Simulation summary

Rh(CH2CHCH2)(CO)2* dissociation into Rh(CH2CHCH2)(CO)* and CO* on Rh(111) with 6.0 preadsorbed NH per nm², 1.01 nm² cell; rev-vdW-DF2 (remark: the layer rearranges into a higher form than its reference, and a lower one may exist); breaking Rh-C bond distance at the TS: 2.64 Å; absolute value of the transition-state imaginary frequency, frozen slab: 216 1/cm; net charge on the adsorbate at the saddle point (Bader partitioning): -0.39 e; E_ZPE(TS) − E_ZPE(IS): -0.02 eV